DFT results

A neutral missing Cu atom in CuS$_{2}$ (R$\bar{3}$m) (24-atom supercell, Cu-rich conditions) was studied in PET-OMAD-S (machine-learned potential), where its formation energy equals 0.84 eV.

the La$_{3}$IrNi$_{2}$Sn$_{3}$(10$\bar{1}$0) surface (P$\bar{6}$2m) (19.2 Å thick) was studied in r2SCAN meta-GGA, where its electronic DOS in a window of about ±0.2 eV centered on the Fermi energy equals 0.435 states/eV per atom.

Within TM, a neutral missing Li atom in Ba$_{2}$LiOsO$_{6}$ (Fm$\bar{3}$m) (40-atom supercell, referenced to the pure elements) (remark: doubtful: it includes the strain energy of another functional's geometry) is found to have a formation energy of 3.70 eV.

Within HSE06 hybrid DFT, the ordered ZnSe$_{0.5}$Te$_{0.5}$(010) surface (Cm) (4.1 Å thick) is found to have a ⟨d$_{NN}$⟩ of 2.440 Å, a film thickness measured between the outermost atomic centers of 2.905 Å and a minimum interatomic distance of 2.383 Å.